First-principles data

[GGA-PBEsol] In₃P₂As [Pmm2], neutral V_{P} center (site 1 of 3), 24-atom supercell (remark: doubtful): total spin moment per cell = 0.346 μ_B, highest spin magnetic moment among all atomic sites = 0.025 μ_B